First-principles data

Task: estimate the PBEsol on HSE06 geometries result for the Cu_Zn-V_Zn complex in wurtzite zinc(II) oxide (charge 0, spin 3/2, about C1 symmetry, nucleus: Zn with 4 O at 1.94 to 2.01 Å, 3.18 Å from the atom with the most spin) (remark: another electronic state than HSE06's; sensitive to the k-mesh).
Answer: quadrupole coupling eQVzz/h of ⁶⁷Zn 7.61 MHz and net spin on the atom (in its Voronoi cell) 0.025 electrons

Q: What does PBEsol on HSE06 geometries give for the N_O-Zn_Ga complex in indium gallium zinc oxide (P2/m) (Ga and Zn ordered in rows, charge +3, spin 1/2, on the O site with 1 Ga and 3 In at a mean 2.15 Å, about C1 symmetry, nucleus: Zn with 4 O at 1.94 to 2.19 Å, 3.01 Å from the atom with the most spin)?
A: The quadrupole coupling eQVzz/h of ⁶⁷Zn is 27.9 MHz and the net spin on the atom (in its Voronoi cell) is 0.019 electrons.